Simulation summary

r²SCAN predicts that the (210) surface of Ba2PdAu in P21/m has a surface energy γ of 0.5 J/m².